Computed values

According to r2SCAN meta-GGA, FeCoAl2 intermetallic (Pmma, #51) has a PDOS(E_F) of iron 3d orbitals per eV per atom of Fe of 1.13, a PDOS(E_F) of cobalt 3d orbitals per eV per atom of Co of 0.36 and a PDOS(E_F) of aluminum 3p orbitals per eV per atom of Al of 0.11. According to r2SCAN meta-GGA, Ta4W3 intermetallic (R-3m, #166) has a PDOS(E_F) of tantalum 5d orbitals per eV per atom of Ta of 0.81 and a PDOS(E_F) of tungsten 5d orbitals per eV per atom of W of 0.56. At the r²SCAN+U level, AgNi(O2)2 (P-1, #2) shows a PDOS(E_F) of silver 4d orbitals per eV per atom of Ag of 0.54, a PDOS(E_F) of nickel 3d orbitals per eV per atom of Ni of 0.081 and a PDOS(E_F) of oxygen 2p orbitals per eV per atom of O of 0.26. At the r²SCAN+rVV10 level, the lanthanum arsenide La4As3 (I-43d, #220) shows a PDOS(E_F) of lanthanum 5d orbitals per eV per atom of La of 1.46, a PDOS(E_F) of lanthanum 4f orbitals per eV per atom of La of 0.16, a PDOS(E_F) of arsenic 4s orbitals per eV per atom of As of 0.010 and a PDOS(E_F) of arsenic 4p orbitals per eV per atom of As of 0.17. According to r2SCAN meta-GGA, Au6GaSn (R-3) has a PDOS(E_F) of gold 5d orbitals per eV per atom of Au of 0.060, a PDOS(E_F) of gallium 4s orbitals per eV per atom of Ga of 0.096, a PDOS(E_F) of gallium 4p orbitals per eV per atom of Ga of 0.27, a PDOS(E_F) of tin 5s orbitals per eV per atom of Sn of 0.087 and a PDOS(E_F) of tin 5p orbitals per eV per atom of Sn of 0.29. At the r²SCAN+rVV10 level, In3SnBi2 intermetallic (C2/c, #15) shows a PDOS(E_F) of indium 5s orbitals per eV per atom of In of 0.13, a PDOS(E_F) of indium 5p orbitals per eV per atom of In of 0.29, a PDOS(E_F) of tin 5s orbitals per eV per atom of Sn of 0.089, a PDOS(E_F) of tin 5p orbitals per eV per atom of Sn of 0.36, a PDOS(E_F) of bismuth 6s orbitals per eV per atom of Bi of 0.038 and a PDOS(E_F) of bismuth 6p orbitals per eV per atom of Bi of 0.48. According to r2SCAN meta-GGA, HfZr3Mn8 intermetallic (R3m, #160) has a PDOS(E_F) of hafnium 5d orbitals per eV per atom of Hf of 0.76, a PDOS(E_F) of zirconium 4d orbitals per eV per atom of Zr of 0.77 and a PDOS(E_F) of manganese 3d orbitals per eV per atom of Mn of 0.48. At the r2SCAN meta-GGA level, YCo2GeB (I4mm, #107) shows a PDOS(E_F) of yttrium 4d orbitals per eV per atom of Y of 0.69, a PDOS(E_F) of cobalt 3d orbitals per eV per atom of Co of 0.55, a PDOS(E_F) of germanium 4s orbitals per eV per atom of Ge of 0.015, a PDOS(E_F) of germanium 4p orbitals per eV per atom of Ge of 0.27 and a PDOS(E_F) of boron 2p orbitals per eV per atom of B of 0.097. According to r2SCAN meta-GGA, Y3RhIn3Sn2 (P-62m) has a PDOS(E_F) of yttrium 4d orbitals per eV per atom of Y of 0.48, a PDOS(E_F) of rhodium 4d orbitals per eV per atom of Rh of 0.24, a PDOS(E_F) of indium 5s orbitals per eV per atom of In of 0.018, a PDOS(E_F) of indium 5p orbitals per eV per atom of In of 0.13, a PDOS(E_F) of tin 5s orbitals per eV per atom of Sn of 0.011 and a PDOS(E_F) of tin 5p orbitals per eV per atom of Sn of 0.087. At the r2SCAN meta-GGA level, Zr20Sn13 intermetallic (P2/m, #10) shows a PDOS(E_F) of zirconium 4d orbitals per eV per atom of Zr of 0.77, a PDOS(E_F) of tin 5s orbitals per eV per atom of Sn of 0.005 and a PDOS(E_F) of tin 5p orbitals per eV per atom of Sn of 0.090. At the r2SCAN meta-GGA level, ScZnIn intermetallic (Imm2, #44) shows a PDOS(E_F) of scandium 3d orbitals per eV per atom of Sc of 1.03, a PDOS(E_F) of zinc 3d orbitals per eV per atom of Zn of 0.012, a PDOS(E_F) of indium 5s orbitals per eV per atom of In of 0.010 and a PDOS(E_F) of indium 5p orbitals per eV per atom of In of 0.19. According to r2SCAN meta-GGA, GaZr4S8 (F-43m) has a PDOS(E_F) of gallium 4s orbitals per eV per atom of Ga of 0.17, a PDOS(E_F) of gallium 4p orbitals per eV per atom of Ga of 0.12, a PDOS(E_F) of zirconium 4d orbitals per eV per atom of Zr of 1.23 and a PDOS(E_F) of sulfur 3p orbitals per eV per atom of S of 0.11. At the r2SCAN meta-GGA level, the yttrium hafnium nitride YHf2N3 (Immm, #71) shows a PDOS(E_F) of yttrium 4d orbitals per eV per atom of Y of 0.29, a PDOS(E_F) of hafnium 5d orbitals per eV per atom of Hf of 0.43 and a PDOS(E_F) of nitrogen 2p orbitals per eV per atom of N of 0.086. According to r2SCAN meta-GGA, Au6ZnGa intermetallic (P-1, #2) has a PDOS(E_F) of gold 5d orbitals per eV per atom of Au of 0.079, a PDOS(E_F) of zinc 3d orbitals per eV per atom of Zn of 0.006, a PDOS(E_F) of gallium 4s orbitals per eV per atom of Ga of 0.17 and a PDOS(E_F) of gallium 4p orbitals per eV per atom of Ga of 0.29. According to r2SCAN meta-GGA, Pd3AuSn2 intermetallic (Pmc21, #26) has a PDOS(E_F) of palladium 4d orbitals per eV per atom of Pd of 0.21, a PDOS(E_F) of gold 5d orbitals per eV per atom of Au of 0.081, a PDOS(E_F) of tin 5s orbitals per eV per atom of Sn of 0.096 and a PDOS(E_F) of tin 5p orbitals per eV per atom of Sn of 0.34. At the r2SCAN meta-GGA level, ScMnFe4 intermetallic (F-43m, #216) shows a PDOS(E_F) of scandium 3d orbitals per eV per atom of Sc of 1.28, a PDOS(E_F) of manganese 3d orbitals per eV per atom of Mn of 1.42 and a PDOS(E_F) of iron 3d orbitals per eV per atom of Fe of 0.93. According to r2SCAN meta-GGA, the nickel copper silicide NiCuSi (P63/mmc, #194) has a PDOS(E_F) of nickel 3d orbitals per eV per atom of Ni of 0.24, a PDOS(E_F) of copper 3d orbitals per eV per atom of Cu of 0.075 and a PDOS(E_F) of silicon 3p orbitals per eV per atom of Si of 0.23. According to r2SCAN meta-GGA, ZrPd3Au4 intermetallic (Immm, #71) has a PDOS(E_F) of zirconium 4d orbitals per eV per atom of Zr of 0.47, a PDOS(E_F) of palladium 4d orbitals per eV per atom of Pd of 0.15 and a PDOS(E_F) of gold 5d orbitals per eV per atom of Au of 0.075. According to r2SCAN meta-GGA, the indium tantalum sulfide InTaS2 (P-6m2, #187) has a PDOS(E_F) of indium 5s orbitals per eV per atom of In of 0.20, a PDOS(E_F) of indium 5p orbitals per eV per atom of In of 0.17, a PDOS(E_F) of tantalum 5d orbitals per eV per atom of Ta of 0.66 and a PDOS(E_F) of sulfur 3p orbitals per eV per atom of S of 0.12. At the r2SCAN meta-GGA level, CaGeSi (C2/m, #12) shows a PDOS(E_F) of calcium 3d orbitals per eV per atom of Ca of 0.27, a PDOS(E_F) of germanium 4s orbitals per eV per atom of Ge of 0.023, a PDOS(E_F) of germanium 4p orbitals per eV per atom of Ge of 0.081 and a PDOS(E_F) of silicon 3p orbitals per eV per atom of Si of 0.065. At the r2SCAN meta-GGA level, the strontium zirconium iridium oxide Sr2ZrIrO6 (I4/m, #87) shows a PDOS(E_F) of strontium 4d orbitals per eV per atom of Sr of 0.041, a PDOS(E_F) of zirconium 4d orbitals per eV per atom of Zr of 0.038, a PDOS(E_F) of iridium 5d orbitals per eV per atom of Ir of 1.93 and a PDOS(E_F) of oxygen 2p orbitals per eV per atom of O of 0.20. At the r2SCAN meta-GGA level, Ba2Au4Sn3Bi intermetallic (P-4m2, #115) shows a PDOS(E_F) of barium 5d orbitals per eV per atom of Ba of 0.49, a PDOS(E_F) of gold 5d orbitals per eV per atom of Au of 0.12, a PDOS(E_F) of tin 5s orbitals per eV per atom of Sn of 0.062, a PDOS(E_F) of tin 5p orbitals per eV per atom of Sn of 0.60, a PDOS(E_F) of bismuth 6s orbitals per eV per atom of Bi of 0.037 and a PDOS(E_F) of bismuth 6p orbitals per eV per atom of Bi of 0.53. According to r²SCAN+rVV10, Ca8Sb5S (I-4) has a PDOS(E_F) of calcium 3d orbitals per eV per atom of Ca of 0.20, a PDOS(E_F) of antimony 5s orbitals per eV per atom of Sb of 0.004, a PDOS(E_F) of antimony 5p orbitals per eV per atom of Sb of 0.90 and a PDOS(E_F) of sulfur 3p orbitals per eV per atom of S of 0.057. At the r2SCAN meta-GGA level, TiPdCuGa intermetallic (F-43m, #216) shows a PDOS(E_F) of titanium 3d orbitals per eV per atom of Ti of 1.03, a PDOS(E_F) of palladium 4d orbitals per eV per atom of Pd of 0.17, a PDOS(E_F) of copper 3d orbitals per eV per atom of Cu of 0.15, a PDOS(E_F) of gallium 4s orbitals per eV per atom of Ga of 0.014 and a PDOS(E_F) of gallium 4p orbitals per eV per atom of Ga of 0.22.